Simulation summary

HSE predicts that WPt2Ge3 (Pmc21) has a N(E) within ~0.4 eV of EF of 0.176 states/eV per atom. r2SCAN+D3(BJ)-ATM+SOC gives the (101̄0) face of TaW₄Mo (P3̄m1, no. 164) (11.7 Å thin film) a N(E) within ~0.2 eV of EF of 0.594 states/eV per atom. r²SCAN gives a neutral Mg vacancy in MgPt2Ni (P4/mmm) (32-atom cell) (remark: doubtful) a total spin moment ms of the cell of 9.712 Bohr magnetons. PBEsol+DMFT predicts that a Cr substitutional on vanadium (Cr_V) in MoVSe₂Te₂ (P3m1, no. 156) (on 1 of 4 sublattice sites) has a maximum long-time d-shell magnetic moment in the paramagnetic phase of 2.028 Bohr magnetons and a largest equal-time local magnetic moment of any d shell of 2.722 Bohr magnetons.